Computed values

compound, system, functional, remark, result
"Cl atom transfer from adsorbed Nb(CH3)2Cl2 to the Si-terminated NbSi2(10-12) surface, leaving Nb(CH3)2Cl*", -, optB88-vdW//rev-vdW-DF2, "the same calculation in rev-vdW-DF2 missed its lab check; the surface itself rearranges; the barrier may be far too high, as the path may not begin at the reactant's lowest pose", activation barrier from the adsorbed reactant 0.75 eV
elementary step cyclo-CH(SiI2)CHCHCHCH* → (Cp)* + SiI2* on the Si termination of IrSi(011) (cell axes b < a < c), -, r²SCAN+rVV10//rev-vdW-DF2, the same calculation in rev-vdW-DF2 missed its lab check, activation barrier from the adsorbed reactant 0.67 eV
dissociation of adsorbed NiF2 into adsorbed NiF and F on the Ni/Si-terminated NiSi(111) surface, -, optB88-vdW//rev-vdW-DF2, "the same calculation in rev-vdW-DF2 missed its lab check; the saddle has no imaginary mode on a rigid slab; the surface itself rearranges; the barrier may be too low, as DFT didn't follow the whole path", activation barrier from the adsorbed reactant 0.07 eV
the reaction TaNCl2* → TaCl2* + N* on N-terminated ε-TaN(10-11), -, optB88-vdW//rev-vdW-DF2, the same calculation in rev-vdW-DF2 missed its lab check; the saddle has no imaginary mode on a rigid slab, activation barrier from the adsorbed reactant 1.60 eV
the reaction CCHCHCHC(C)CHC* → CCHC(C)CHCHCC* + H* on Ru(0001) precovered with 2.0 CN per nm², 1.02 nm² cell, RPBE//rev-vdW-DF2, -, "activation barrier from the adsorbed reactant 1.53 eV; reverse activation barrier from the separately adsorbed products 1.00 eV; energy of the transition state less that on the clean surface, both relative to the gas 0.41 eV"
the reaction CCC* → C2* + C* on Al-terminated γ-TiAl(110), -, optB88-vdW//rev-vdW-DF2, the same calculation in rev-vdW-DF2 missed its lab check; the surface itself rearranges; a much lower path may exist, activation barrier from the adsorbed reactant 1.48 eV
reaction Mo((CH3)3CN)2(N(CH3)2)2(NH3)* → Mo((CH3)3CN)2(HN(CH3)2)(N(CH3)2)(NH2)* on Mo/N-terminated β-Mo2N(001), -, optB88-vdW//rev-vdW-DF2, "the same calculation in rev-vdW-DF2 missed its lab check; the program warned about an electronic state; only an estimate, as no saddle converged; further bonds break past the saddle", activation barrier from the adsorbed reactant 1.17 eV
the reaction CH2CCCCH* → CHCCCCH* + H* on Mo(110), -, rev-vdW-DF2, this method missed its lab check, activation barrier from the adsorbed reactant 0.52 eV
cyclo[C(O)CCHCHCH]_ad → CHCHCHCCO_ad on the (111) surface of Cu, -, optB88-vdW//rev-vdW-DF2, the same calculation in rev-vdW-DF2 missed its lab check, activation barrier from the adsorbed reactant 1.41 eV
reaction HCl* → Cl* + H* on Si-terminated CoSi2(111) precovered with 2.0 Co(Cp) per nm², simulation cell of 1.49 nm² in the surface plane, rev-vdW-DF2, "this method missed its lab check on clean surfaces' barriers; the barrier may be too low, as DFT didn't follow the whole path", activation barrier from the adsorbed reactant 0.03 eV; reverse activation barrier from the separately adsorbed products 1.05 eV
H2(a) → 2 H(a) over Ir(111) predosed with O to 9.7 atoms/nm², simulation cell of 1.03 nm² in the surface plane, optB88-vdW//rev-vdW-DF2, "the same calculation in rev-vdW-DF2 missed its lab check on clean surfaces' barriers; the barrier may be too high, as the path starts above the reactants' lowest state; a stray imaginary mode, so a lower structure may lie near; the layer rearranges into a higher form than its reference, and a lower one may exist; the search may have missed a lower arrangement of the layer; DFT didn't follow the whole path", activation barrier from the adsorbed reactant 0.47 eV; energy of the transition state relative to the gas-phase reactant 0.37 eV
decomposition of the SiN adsorbate to N and Si adatoms on mixed Al/Rh-terminated RhAl(110), -, rev-vdW-DF2, "this method missed its lab check; only an estimate, as no saddle converged", activation barrier from the adsorbed reactant 1.18 eV
the reaction CHCHCHCCH* → CHCHCH* + CHC* on Si-terminated NiSi2(111), -, r²SCAN+rVV10//rev-vdW-DF2, the same calculation in rev-vdW-DF2 missed its lab check, activation barrier from the adsorbed reactant 1.34 eV
BCl2(ads) → BCl(ads) + Cl(ads) on the Rh(211) surface, -, rev-vdW-DF2, this method missed its lab check, activation barrier from the adsorbed reactant 0.00 eV
the reaction Al(hfac)I* → AlI* + hfac* on Al-terminated θ-CuAl2(001), hfac: hexafluoroacetylacetonate, RPBE//rev-vdW-DF2, the saddle has no imaginary mode on a rigid slab, activation barrier from the adsorbed reactant 0.75 eV
"H atom transfer from adsorbed CH3CHCH2 to the Si-terminated TaSi2(10-12) surface, leaving CH3CHCH*", -, r²SCAN+rVV10//rev-vdW-DF2, the same calculation in rev-vdW-DF2 missed its lab check, activation barrier from the adsorbed reactant 0.82 eV; energy of the transition state relative to the gas-phase reactant -0.41 eV
splitting of Co(acac)2 adsorbed on Co(0001) into surface-bound Co(CH3C(O)CHC(CH2)O)(acac) and one H adatom, acac: acetylacetonate, r²SCAN+rVV10//rev-vdW-DF2, "the same calculation in rev-vdW-DF2 missed its lab check; its magnetic state may differ from rev-vdW-DF2's; may be bound too weakly, as this method favours another spin; it probably has a faster way to split", activation barrier from the adsorbed reactant 0.38 eV; energy of the transition state relative to the gas-phase reactant -2.25 eV
CN* dissociation to C* and N* on Al3Ti(110) terminated by Al, -, r²SCAN+rVV10//rev-vdW-DF2, the same calculation in rev-vdW-DF2 missed its lab check, activation barrier from the adsorbed reactant 1.03 eV
CH* dissociation to C* and H* on the Co/Si termination of CoSi(100), -, optB88-vdW//rev-vdW-DF2, the same calculation in rev-vdW-DF2 missed its lab check, activation barrier from the adsorbed reactant 1.87 eV
CH3C(ads) → CH2C(ads) + H(ads) on the Ni(111) surface, -, optB88-vdW//rev-vdW-DF2, the same calculation in rev-vdW-DF2 missed its lab check, activation barrier from the adsorbed reactant 0.99 eV
the reaction Al(C2H5)2F* → Al(C2H5)F* + C2H5* on Al/Co-terminated CoAl(110), -, rev-vdW-DF2, this method missed its lab check, activation barrier from the adsorbed reactant 0.00 eV; energy of the transition state relative to the gas-phase reactant -1.81 eV
cleavage of SiCl2CH3* into CH3* and SiCl2* on PtSi(011) terminated by Si (axis convention b < a < c), -, RPBE//rev-vdW-DF2, -, activation barrier from the adsorbed reactant 1.61 eV
dissociation of adsorbed BN into adsorbed B and N on the Ni-terminated δ-Ni2Si(100) surface (lattice parameters b < a < c), -, RPBE//rev-vdW-DF2, the saddle has no imaginary mode on a rigid slab; the surface itself rearranges, activation barrier from the adsorbed reactant 1.75 eV
the reaction Zr(N(CH3)2)* → Zr(CH3NCH2)* + H* on Si-terminated ZrSi2(021) (axes c < a < b), -, RPBE//rev-vdW-DF2, "the barrier may be too low, as DFT didn't follow the whole path", activation barrier from the adsorbed reactant 1.13 eV